C5H12Cl2N4OZn (space group P-1, #2), external pressure of 6 GPa; DFT (LDA); calculated VBM–CBM gap 3.87 eV